Computed values

gas-phase formation of MoO₂(OOH)I and HI from MoO₂I₂ and H₂O₂ by protonolysis by PBE0-D3(BJ)//ωB97X-D3(BJ) (remark: the same calculation in ωB97M-V missed its lab check on transition metals' reaction enthalpies) → enthalpy of reaction at 298 K 23.4 kJ mol⁻¹
pristine (101̄0) facet of β-phase Si₃N₄, C atom (bonded to 3 H and Si; C-Si 1.83 Å; one of 2 alike) of intact adsorbed SiMe3Cl, surface coverage 0.76 nm⁻² by r²SCAN+rVV10 (remark: at best metastable, as a reacted form is lower) → minimum bond distance r_min(C–H) 1.09 angstrom, max. C-H bond distance 1.10 angstrom, perpendicular height above the outermost heavy atom of the adsorbate-free substrate 3.1 angstrom
wurtzite AlN (space group P63mc), Sb on N's site, net spin 0 μB at charge 0 and 1 μB at charge -1 by DD-r²SCAN (remark: such values missed their lab check) → vertical optical transition energy for electron ionization at q = -1 2.00 eV, vertical luminescence energy for valence-band hole capture, initial defect charge -1 4.65 eV
clean (110) surface of molybdenum, band of the symmetric C-H stretch of CH3 bonded to N (one mode per cell) at the reacting site after the step NMe2* → NMe* + CH3* (earlier: NMe2 is adsorbed alone), 1.1 nm² supercell by r²SCAN+rVV10 (remark: not checked against measurements; the product may have lower forms) → out-of-plane IR intensity per cell 22 km/mol
amorphous Ga-Zn oxide (Ga:Zn = 1:2), Zn atom (bonded to 4 O; 2.94 Å from the defect) at an O vacancy holding two H (charge +2; as one H on metal and a hydroxyl; the missing O was bonded to 1 Ga and 3 Zn; nearest metals Zn at 1.7 Å, Zn at 2.0 Å, Zn at 2.9 Å, Ga at 3.0 Å and Zn at 3.1 Å) by r2SCAN meta-GGA (remark: such values missed their lab check; a learned potential made the glass; includes a lasting rearrangement of the glass) → ⁶⁷Zn C_Q 20.1 MHz, quadrupolar asymmetry parameter ηQ 0.57
H-saturated 4H-SiC(0001̄) (one H on each topmost C) after 2.0 HCl/nm² of adsorption, surface unit cell of 0.98 nm² by r²SCAN+rVV10 (remark: a rebuilt layer, which a real surface needn't reach; on the hexagonally stacked one of this polytype's two terraces; this method missed its lab check on level shifts) → vacuum-level shift ΔE_vac from the unmodified surface, with the slab-interior potential as reference 1.31 eV
H-rich nitride or polysilazane cluster SiH(NH₂)₂-H: Si-H bond cleavage by aqueous OH⁻, 3 additional explicit H₂O, etchant at 1 mol L⁻¹, associative reaction path by r²SCAN-D4/SMD//B3LYP-D4 (remark: this method missed its lab check) → free energy of the product complex with respect to the isolated reactants at 25 °C -83.0 kJ mol⁻¹
Ga interstitial at the a-SiO₂/a-InGaZnO₄ interface, structural model 2, 0.9 Å into amorphous InGaZnO₄ from interface 2, bonded to 5 O at charge +3 and to 3 O + 1 Si at charge +1 by HSE06 hybrid DFT (remark: one site in one model; one charge is only metastable; the glass itself may hold the carrier; includes a wider rearrangement of the stack; not converged with the cell's size; an unsure charge correction; this method missed its lab check) → (+3/+1) charge transition level above the a-InGaZnO₄ VBM 2.93 eV, conduction band minimum of amorphous InGaZnO₄ minus the (+3/+1) charge transition level -0.30 eV, (+3/+1) charge transition level above the a-SiO₂ VBM 3.66 eV, conduction band minimum of amorphous SiO₂ minus the (+3/+1) charge transition level 3.81 eV
SiH₂CH₃ adsorbate on Si-terminated Mo₃Si(110) bearing 17.0 O atoms nm⁻², 1.35 nm² surface supercell by rev-vdW-DF2 (remark: the surface itself rearranges; the layer rearranges into a lower form than its reference; the layer has a lower arrangement that the search missed; the search may have missed a lower arrangement of the layer; may include a further rebuilding of the surface) → Bader charge on the adsorbate (net) 0.58 e, work function shift upon adsorption -0.47 eV, wavenumber of the stiffest harmonic adsorbate mode 3047 cm^-1
clean (110) surface of tungsten, surface W atom (bonded to 10 W, and to C and Al of the adsorbate; 0.1 Å above the adsorbate-free surface's top heavy atom; one of 2 alike) beside intact adsorbed AlMe3, surface coverage 0.88 nm⁻² by PBEsol ΔSCF on r²SCAN+rVV10 geometries (remark: its lab check passed, but had no case like this; at best metastable, as a reacted form is lower) → W 4f7/2 core-level binding energy relative to EF (calibrated against one experimental peak) 31.25 eV, W 4f7/2 core-level shift with respect to the substrate line -0.14 eV
(0001) face of wurtzite-structure ZnO after hydroxylation, carrying 5.6 OH bridges per nm², reacted B2H6 (rearranged), surface coverage 0.92 nm⁻² by r²SCAN on r²SCAN+rVV10 geometries (remark: the slab has an unscreened polarization field; other products may be lower) → ΔE_vac (adsorbate-covered minus adsorbate-free surface) 1.49 eV
ZnBr₂/PtSe₂ bilayer with CdI₂-type ZnBr₂ over PtSe₂, antiparallel, in AbC BaC stacking, anion positions in capital letters, lowest plane first, strained to remove the lattice mismatch by r²SCAN+rVV10 (remark: not checked against measurements) → energy of the top of the valence band measured from the vacuum level on the upper side, at 0.10 of the distance from Γ to K -5.852 eV, VBM weight on layer 1 from the bottom 100 %, VBM weight on layer 2 from the bottom 0.00 %, conduction band edge at a fraction 0.44 of the Γ→M path, referenced to the vacuum level above the slab -4.244 eV, share of the CBM partial charge density in layer 1 from the bottom 98 %, share of the CBM partial charge density in layer 2 from the bottom 2 %